DFT results

ωB97M-V/SMD//B3LYP-D4 with 12 explicit outer waters gives aqueous [CoF2(H2O)4]⁺ (octahedral, singlet) a total intrinsic atomic orbital (IAO) charge on the outer waters of 0.49 e.
ωB97M-V/SMD//B3LYP-D4 with 12 explicit outer waters gives [Ru(C2H4NO2)(H2O)4]+ in aqueous media (octahedral, singlet, ligand bound by 1 amine N and 1 carboxyl O; ligand, in any protonation state: glycinate) a total intrinsic atomic orbital (IAO) charge on the outer waters of 0.31 e.
ωB97M-V/SMD//B3LYP-D4 with 12 explicit outer waters gives aqueous [Hf(C2H5NO2)(OH)4(H2O)] (octahedral, singlet, ligand bound by 1 carboxyl O, protonated at amine N; ligand, in any protonation state: glycinate) a total intrinsic atomic orbital (IAO) charge on the outer waters of -0.13 e.
ωB97M-V/SMD//B3LYP-D4 with 12 explicit outer waters predicts that [VF4(H2O)2]- in aqueous media (octahedral coordination, spin triplet) has a total intrinsic atomic orbital (IAO) charge on the outer waters of -0.07 e.
ωB97M-V/SMD//B3LYP-D4 with 12 explicit outer waters gives [Sn(C2H3N3)(OH)(H2O)2]+ in aqueous media (seesaw, singlet, ligand bound by 1 ring N, protonated at ring N; ligand, in any protonation state: 1,2,4-triazole) a total intrinsic atomic orbital (IAO) charge on the outer waters of 0.08 e.
ωB97M-V/SMD//B3LYP-D4 with 12 explicit outer waters gives [Ce(HPO4)(H2O)8]+ in aqueous media (tricapped trigonal prismatic, doublet, ligand bound by 1 phosphoryl O, protonated at phosphoryl O; ligand, in any protonation state: phosphate) a total intrinsic atomic orbital (IAO) charge on the outer waters of 0.23 e.
ωB97M-V/SMD//B3LYP-D4 with 12 explicit outer waters predicts that the neutral complex [NbO(C2O4)(OH)(H2O)2] in water (octahedral, singlet, ligand bound by 2 carboxyl O; ligand, in any protonation state: oxalate) has a total intrinsic atomic orbital (IAO) charge on the outer waters of 0.30 e.
ωB97M-V/SMD//B3LYP-D4 with 12 explicit outer waters predicts that the neutral complex [Cu(C2F3O2)(H2O)3] in water (tetrahedral, singlet, ligand bound by 1 carboxyl O; ligand, in any protonation state: trifluoroacetate) has a total intrinsic atomic orbital (IAO) charge on the outer waters of 0.05 e.